First-principles data

Q: What does rev-vdW-DF2 give for BaSrSbI [R3m] (remark: without LO-TO splitting)?
A: The ω$_{max}$(Γ) is 127 cm⁻¹.

Q: What does TM give for Pt [R-3m]?
A: The density of states within about 0.2 eV of the Fermi energy is 1.780 states/eV per atom and the mean Fermi velocity ⟨v$_F$⟩ is 3.592 10⁵ m/s.

Q: What does r²SCAN give for In$_3$Ga$_5$As$_7$Sb [Pm] (in the In$_3$Ga$_5$P$_7$Sb lattice)?
A: The reflectance (589 nm) is 35.77 %, the refractive index at 589 nm is 3.924, the refractive index at 193 nm is 1.310 and the imaginary part of the refractive index at 193 nm is 2.708.

Task: estimate the HSE06+D3(BJ) result for C32H30O8S2 [P-1] (remark: doubtful: the k-points may have missed a band edge, or a crossing of bands).
Answer: electron band mass 3.90 m_0

Task: estimate the GFN1-xTB (tight binding) result for TaNb$_6$ [I4/mmm].
Answer: volume 18.8 Å3/atom

Q: What does BLYP give for Zr$_2$Co$_2$Cu [C2/c] (remark: doubtful: it includes the strain energy of another functional's geometry)?
A: The formation enthalpy is -0.27 eV per atom.

Task: estimate the PBEsol result for CaMgPH [R-3m].
Answer: formation enthalpy -0.81 eV per atom

Q: What does r²SCAN give for Cs$_2$PbSi [Cmcm]?
A: The density of states within about 0.2 eV of the Fermi energy is 0.667 states/eV per atom.

Task: estimate the PBEsol result for rock-salt barium oxide [Fm$\bar{3}$m] (applied [001]–[110] shear of +3%).
Answer: strain energy E$_s$ 2.044 meV/atom and stress in shear 1.040 GPa

Task: estimate the PBEsol result for Ni2CuGa [P4/mmm].
Answer: stiffness matrix element C33 244.2 GPa, stiffness matrix element C44 127.5 GPa, Poisson's ratio (Hill) 0.309, longitudinal wave speed c$_L$ in a polycrystal 5.734 km/s, polycrystalline transverse sound velocity 3.017 km/s and θ$_D$ from the mean sound velocity 448.4 K

Q: What does WC give for Cs$_2$MnF$_2$Br$_4$ [I4/mmm]?
A: The electron band mass is 0.83 m_0.

Q: What does PBEsol give for Ag$_2$CaSiS$_4$ [Pmn2$_1$] (+3% (001) biaxial strain)?
A: The volume is 22.7 Å3/atom.